Calculated properties

PBEsol predicts that a Bi dopant on a P site in orthorhombic BeGePAs (I212121) (on 1 of 16 sublattice sites) has a substitution energy of 1.52 eV.